Simulation summary

Sr2CuFeO3S in P4/nmm by r²SCAN → Bader volume averaged over Sr sites 16.4 Å³, Bader volume averaged over Cu sites 12.5 Å³, Bader volume averaged over Fe sites 8.3 Å³, Bader volume averaged over O sites 13.8 Å³, Bader volume averaged over S sites 23.2 Å³
BiVTi in I4/mmm by r2SCAN+rVV10 → Bader volume averaged over Ti sites 13.3 Å³, Bader volume averaged over V sites 16.0 Å³, Bader volume averaged over Bi sites 35.7 Å³
ZnAu₃Mg₄ in P4/mmm by r²SCAN → Bader volume averaged over Mg sites 5.8 Å³, Bader volume averaged over Au sites 29.9 Å³, Bader volume averaged over Zn sites 26.5 Å³
YMg3P3 in P63/mmc by r²SCAN → Bader volume averaged over Y sites 15.5 Å³, Bader volume averaged over Mg sites 6.7 Å³, Bader volume averaged over P sites 39.9 Å³